Compound & Space group & System & Method & Remark & Result \\
\hline
ZrTi2O & Cmmm & axes c < a < b & r2SCAN + Boltzmann transport with electron-phonon scattering & this method missed its lab check & phonon-limited electrical resistivity along a at 295 K 21.4 μΩ·cm; ρph along the b axis at 295 K 31.8 μΩ·cm; c-axis phonon-limited resistivity at 295 K 38.8 μΩ·cm; phonon-limited ρ (295 K, from direction-averaged σ) 28.9 μΩ·cm; electron mean free path λ at 295 K, from the ρλ product and the phonon-limited resistivity 5.15 nm \\
Cu3Au-type ZrIr₃ & - & - & RPBE + Boltzmann transport with electron-phonon scattering & the same calculation in r2SCAN missed its lab check & ρph(295 K) 11.0 μΩ·cm; electron mean free path λ at 295 K, from the ρλ product and the phonon-limited resistivity 7.45 nm \\
B2 YCd & Pm-3m & - & r2SCAN + Boltzmann transport with electron-phonon scattering & this method missed its lab check & ρph(295 K) 28.1 μΩ·cm; electron mean free path λ at 295 K, from the ρλ product and the phonon-limited resistivity 4.58 nm \\
L12 TiIr3 & Pm-3m & - & RPBE + Boltzmann transport & the same calculation in r2SCAN missed its lab check & ρph(295 K) 13.5 μΩ·cm; ρph(373 K) 17.2 μΩ·cm; ρph(673 K) 30.9 μΩ·cm \\
CrB-type nickel monoboride & - & axes a < c < b & r2SCAN + Boltzmann transport with electron-phonon scattering & this method missed its lab check & phonon-limited electrical resistivity along a at 295 K 11.6 μΩ·cm; ρph along the b axis at 295 K 9.33 μΩ·cm; c-axis phonon-limited resistivity at 295 K 8.16 μΩ·cm; phonon-limited ρ (295 K, from direction-averaged σ) 9.50 μΩ·cm; electron mean free path λ at 295 K, from the ρλ product and the phonon-limited resistivity 11.5 nm \\
Ta₂Co & #140 & - & r2SCAN + Boltzmann transport with electron-phonon scattering & this method missed its lab check & phonon-limited electrical resistivity along a at 295 K 46.5 μΩ·cm; c-axis phonon-limited resistivity at 295 K 49.2 μΩ·cm; phonon-limited ρ (295 K, from direction-averaged σ) 47.4 μΩ·cm; electron mean free path λ at 295 K, from the ρλ product and the phonon-limited resistivity 2.61 nm \\
half-Heusler MgCuSb & #216 & - & PBEsol + Boltzmann transport with electron-phonon scattering & the same calculation in r2SCAN missed its lab check & ρph(295 K) 18.0 μΩ·cm; electron mean free path λ at 295 K, from the ρλ product and the phonon-limited resistivity 22.0 nm \\
B20 PtAl & - & - & RPBE + Boltzmann transport & the same calculation in r2SCAN missed its lab check & ρph(295 K) 24.9 μΩ·cm; ρph(373 K) 31.3 μΩ·cm; ρph(673 K) 54.2 μΩ·cm \\